First-principles data

With r2SCAN, we obtain for Sn2PbSe2Te(11-20) surface [#156] (t_film = 8.6 Å) an electron affinity of 3.59 eV. With PBEsol+D3, we obtain for ordered Bi2S2.5Se0.5(010) surface [#12] (t_film = 4.0 Å) an electron affinity of 4.08 eV.